BaPdTl (C2/m) was studied in r²SCAN, where its magnetization M equals 0.00 μB/atom.
α-LiAlO2 (R-3m) was studied in r²SCAN, where its magnetization M equals 0.00 μB/atom.
Within r²SCAN, RbLiIn2O4 (R3m) is found to have a magnetization M of 0.00 μB/atom.
MoP<sub>2</sub> (molybdenum diphosphide) (Cmc2<sub>1</sub>) was studied in r²SCAN, where its magnetization M equals 0.00 μB/atom.